Calculated properties

| crystal | symmetry | system | functional | result |
|---|---|---|---|---|
| Ti2VCu3 | P3m1 | at 2 GPa | WC | density of states within about 0.2 eV of the Fermi level 0.860 states/eV per atom |
| Mn2SSe | R-3m | spins alternating (0001) planes | PBE | volume 18.1 Å³/atom |
| MoSSe | - | two-dimensional (2D) nanosheet, +1% biaxial strain in its plane | r2SCAN | energy relative to the unstrained cell 2.704 meV/atom; mean in-plane stress, positive in tension 1.531 N/m |
| Cr2AlSbSe6 | R3 | - | PBEsol | volume 22.9 Å³/atom |